First-principles data

## oxygen on an interstitial interface site of a NiGe(101) film on Ge(111), areal density 1.79 × 10¹⁴ cm⁻²
HSE06 hybrid DFT results
remark: another sort of site lies lower; an idealized interface; the same calculation in r2SCAN failed its lab check
electron SBH: 0.55 eV
Schottky barrier height for holes: 0.20 eV

## InAsP (P fraction 0.5625)/InAlAs (In fraction 0.375), pseudomorphic on InP(001)
HSE06 + SOC results
CBO (second layer − the first layer): 0.607 eV
VBO (first layer − the second layer): 0.107 eV
computed energy gap of the first layer: 0.896 eV
computed energy gap of the second layer: 1.611 eV

## ZnSe(110)/ZnSiAs2(110) interface
HSE06 hybrid DFT results
remark: not checked against measurements
VBO (film − the substrate): -0.92 eV
CBO (film − the substrate): -0.27 eV

## TeO2(101) (paratellurite structure)/Cu3Au(111) interface
r2SCAN+rVV10 results
remark: this method failed a lab check: a work of adhesion's change between two substrates
work of separation: 0.76 J m-2
work of adhesion (limited to the metal's work of cohesion): 0.76 J m-2
contact angle: 122 degrees

## I-42d AgInSe2(101) on P63mc AlN(11-20)
r2SCAN+rVV10 results
work of separation: 0.74 J m-2
shortest interatomic distance across the interface: 2.18 Å
interfacial dipole energy: 0.23 eV

## Fm-3m HfB12(100) on Pmc21 AlGaN2(100) [wurtzite (11-20)]
r2SCAN+rVV10 with HSE06 band edges results
remark: this method failed a lab check: a barrier's change between two metals on one substrate
barrier height ΦBn: 1.94 eV
barrier height ΦBp: 2.45 eV

## La2O2S(0001) deposited on CuNbO3(110)
r2SCAN+rVV10 results
work of separation: 1.33 J m-2
shortest interatomic distance across the interface: 1.94 Å
interfacial dipole energy: -1.73 eV

## YRh2(110) contact to La4O4Se3(110)
r2SCAN+rVV10 with HSE06 band edges results
remark: this method failed a lab check: a barrier's change between two metals on one substrate
barrier height ΦBn: 1.14 eV
barrier height ΦBp: 1.08 eV

## Ti5Se4(100) contact to ferroelectric orthorhombic ZrO2(100)
r2SCAN+rVV10 with HSE06 band edges results
remark: this method failed a lab check: a barrier's change between two metals on one substrate
barrier height ΦBn: 0.97 eV
barrier height ΦBp: 4.53 eV

## In0.375Al0.5625Ga0.0625As/In0.9375Ga0.0625As0.375P0.625 on InP(001)
HSE06 + SOC results
CBO (second layer − the first layer): -0.478 eV
VBO (first layer − the second layer): -0.031 eV
computed energy gap of the first layer: 1.480 eV
computed energy gap of the second layer: 0.971 eV

## F-43m InAs(111)A on P63mc CdSe(0001)B
r2SCAN+rVV10 with HSE06 band edges results
VBO (film − the substrate): 1.14 eV
CBO (film − the substrate): -0.03 eV

## MoSi2(110)/Si(001) interface with Sc substituted for Mo, areal density 1.12 × 10¹⁴ cm⁻²
HSE06 hybrid DFT results
remark: another sort of site lies lower; a nearly equal site gives another shift; an idealized interface; the same calculation in r2SCAN failed its lab check
energy of segregation to the interface from within MoSi2: -1.28 eV
Schottky barrier height change for electrons relative to the clean interface: -0.17 eV

## GaP(110)/Ca3BiN(110) interface
r2SCAN+rVV10 with HSE06 band edges results
VBO (film − the substrate): -1.94 eV
CBO (film − the substrate): -0.44 eV

## I41/amd GdVO4(100) on I41/amd YPO4(100)
r2SCAN+rVV10 results
work of separation: 1.70 J m-2
shortest interatomic distance across the interface: 2.27 Å
interfacial dipole energy: 0.00 eV

## Co2MnSi(111) contact to MnPS3(001)
r2SCAN+rVV10 with HSE06 band edges results
remark: this method failed a lab check: a barrier's change between two metals on one substrate
barrier height ΦBn: 1.30 eV
barrier height ΦBp: 1.68 eV

## amorphous Y0.9La0.1O1.5 on GaN
r2SCAN meta-GGA results
remark: a learned potential made the glass
insulator density: 5.035 g/cm³
optical dielectric constant of the insulator: 3.780

## Fm-3m LaP(100) on Ima2 Ba2In2O5(100)
r2SCAN+rVV10 with HSE06 band edges results
VBO (film − the substrate): -0.10 eV
CBO (film − the substrate): -2.20 eV

## W3Pt/amorphous ZrO2 interface
r2SCAN meta-GGA results
remark: a learned potential made the glass
separated-electrode WF: 4.392 eV
unrelaxed W_sep: 2.991 J m-2

## GaN(000-1)/MgIr2 interface
r2SCAN with HSE06 band edges results
remark: this method failed its lab check
barrier height ΦBn: 1.65 eV
barrier height ΦBp: 1.50 eV

## 4H-SiC(0001)/YPt2 interface
r2SCAN with HSE06 band edges results
remark: this method failed its lab check
barrier height ΦBn: 1.68 eV
barrier height ΦBp: 1.46 eV

## TiO2(001) (anatase structure)/Rh(001) interface
r2SCAN+rVV10 results
vertical distance across the interface: 1.71 Å

## Sb(0001) on Mg2SiO4(100) (olivine structure)
r2SCAN+rVV10 results
remark: this method failed a lab check: a work of adhesion's change between two substrates
work of separation: 0.38 J m-2
work of adhesion (limited to the metal's work of cohesion): 0.38 J m-2
contact angle: 74 degrees

## single-layer ZrS2/Rh(100) interface
r2SCAN+rVV10 with HSE06 band edges results
remark: this method failed a lab check: a barrier's change between two contacts, against spectra
barrier height ΦBn: 0.679 eV
barrier height ΦBp: 1.307 eV

## Cu(110) contact to La2Hf2O7(110)
r2SCAN+rVV10 with HSE06 band edges results
remark: this method failed a lab check: a barrier's change between two metals on one substrate
barrier height ΦBn: 2.18 eV
barrier height ΦBp: 3.72 eV

## AlN(10-10)/Sc2Pt interface
r2SCAN with HSE06 band edges results
remark: this method failed its lab check
barrier height ΦBn: 1.97 eV
barrier height ΦBp: 3.64 eV

## N_Si substitutional impurity at the TiSi(111)∥Si(001) interface, areal density 1.12 × 10¹⁴ cm⁻²
r2SCAN meta-GGA results
remark: another sort of site lies lower; an idealized interface; this method failed its lab check
electron SBH: 0.45 eV
Schottky barrier height for holes: 0.33 eV

## InAs on GaSb(001) with Cu incorporated interstitially at the interface, areal density 1.33 × 10¹⁴ cm⁻²
r2SCAN meta-GGA results
energy of segregation to the interface from within GaSb: -0.12 eV
energy of segregation to the interface from within InAs: 0.01 eV
impurity transfer energy from bulk GaSb to bulk InAs: -0.13 eV

## NdAlO3(10-14) deposited on cubic CdSe(110)
r2SCAN+rVV10 results
work of separation: 0.78 J m-2
shortest interatomic distance across the interface: 2.22 Å
interfacial dipole energy: -0.26 eV

## interfacial Pt_Ti in the C49-TiSi2(021)/Si(110) contact, areal density 1.19 × 10¹⁴ cm⁻²
r2SCAN meta-GGA results
remark: another sort of site lies lower; a nearly equal site gives another shift; an idealized interface; this method failed its lab check
Schottky barrier height change for electrons relative to the clean interface: -0.04 eV

## ScPd3(110) deposited on RbNdO2(10-14)
r2SCAN+rVV10 results
shortest interatomic distance across the interface: 2.07 Å
interfacial dipole energy: 3.11 eV

## crystalline NbTiC2/amorphous ZrO2 interface, interfacial oxygen 2 nm⁻²
r2SCAN meta-GGA results
remark: a learned potential made the glass
separated-electrode WF: 5.822 eV
unrelaxed W_sep: 3.667 J m-2

## RuAl(111) deposited on TlInTe2(100)
r2SCAN+rVV10 results
remark: this method failed a lab check: work of separation
work of separation: 2.46 J m-2